Computed values

bixbyite indium sesquioxide, Mg at the In position, on the 24d site with 6 O neighbours at a mean 2.19 Å, in the growth that favours it most, with chemical potentials relative to the elements of -4.85 eV for Mg and -2.98 eV for In
functional: r²SCAN with HSE06 band edges
remark: not checked against measurements
charge-state +1 formation energy (EF at the VB maximum): 0.79 eV